formula  symmetry  method  atomic volume [A^3/atom]
orthorhombic La$_4$PdO$_8$  Cmmm, no. 65  r2SCAN+U+rVV10  14.2
YMn2Ge2  I4/mmm  r²SCAN  18.1